* CuNiAuO₄ (space group Imma), evaluated at temperature T = 600 K: r2SCAN+U (remark: metallic, and in good metals electrons carry most of the heat; the lattice part leaves out scattering by electrons, so may be too high) a-axis phonon thermal conductivity κ_ph 3.5 W/(m K), phonon thermal conductivity along b 3.8 W/(m K), lattice part of the thermal conductivity along c 3.7 W/(m K)
* KLaFe(CN)₆ (space group P-31c): r²SCAN root-mean-square displacement of potassium along the c axis at 298 K 0.223 angstrom, rms vibrational amplitude of potassium in a direction perpendicular to c at 298 K 0.152 angstrom, root-mean-square displacement of lanthanum along the c axis at 298 K 0.147 angstrom, rms vibrational amplitude of lanthanum in a direction perpendicular to c at 298 K 0.129 angstrom, root-mean-square displacement of iron along the c axis at 298 K 0.104 angstrom, rms vibrational amplitude of iron in a direction perpendicular to c at 298 K 0.119 angstrom
* Ca₄OCl₆ (space group P6₃mc), holes: r2SCAN + spin-orbit coupling (remark: The holes are so heavy that they may hop rather than move in bands, which the calculation assumes) maximum power factor divided by relaxation time at 300 K 5.4 ×10¹⁰ W/(m K² s), maximum power factor divided by relaxation time at 600 K 6.8 ×10¹⁰ W/(m K² s), maximum power factor divided by relaxation time at 900 K 6.5 ×10¹⁰ W/(m K² s)
* BaZn(SeO4)2 (space group R-3): r²SCAN one-dimensional r.m.s. amplitude of vibration of barium atoms at 0 K 0.041 angstrom, one-dimensional r.m.s. amplitude of vibration of zinc atoms at 0 K 0.044 angstrom, one-dimensional r.m.s. amplitude of vibration of selenium atoms at 0 K 0.037 angstrom, one-dimensional r.m.s. amplitude of vibration of oxygen atoms at 0 K 0.063 angstrom